| Compound | Space group | Theory | Bulk modulus B [GPa] |
|---|---|---|---|
| tetragonal NaAlSe₂ | I4/mcm | r²SCAN | 32 |
| monoclinic NaNi₂AlO₆ | Cc | r²SCAN+U+rVV10 | 83 |
| monoclinic Y₂GaIrW₂O₁₂ | P2₁ | r²SCAN | 184 |
| trigonal Pb₂Bi₂Te₅ | P3̄m1 | r²SCAN+rVV10 | 30 |